Compound  Space group  System  Method  Result  experiment
Mg3Zn4O7  Imm2  neutral O vacancy (site 3 of 4), 28-atom cell  RS-DDH  computed maximum gap around the Fermi energy 3.355 eV; computed HOMO-LUMO gap 3.355 eV  -
TaNbRu4Rh2  Pmm2  neutral Ru vacancy (site 4 of 4), 32-atom cell  DFT (PBEsol)  density of states within about 0.4 eV of the Fermi energy 0.946 states/eV per atom  -
cubic PdIrHfSc(110) slab  F-43m, No. 216  film 11.5 angstroms in thickness  DFT (PBEsol)  surface energy σ 1.56 J/m²  -
orthorhombic GaAlPt₃Ag  Pmc2₁, No. 26  -  SevenNet-l3i5 (machine-learned potential)  cell volume per atom 15.6 Å³ per atom  -
anti-B-sesquioxide-type magnesium nitride(100) slab  -  film 15.3 angstroms in thickness  hybrid DFT (HSE06)  computed band gap Eg 1.60 eV  bulk Mg3N2 (anti-bixbyite, Ia-3): band gap 2.8 eV
orthorhombic TlRb₂Br₃(001) slab  Immm, No. 71  film 21.5 angstroms in thickness  DFT (r2SCAN)  surface energy σ 0.22 J/m²  -
Nb9Mo7  Pm-3m  Pb substituting for Mo (site 2 of 3), 1 in 14  HSE12  density of states within about 0.4 eV of the Fermi energy 0.570 states/eV per atom  -
Y2CdZnAs2O2  P-4m2  -  hybrid DFT (HSE06)  electron band mass 0.99 m₀  -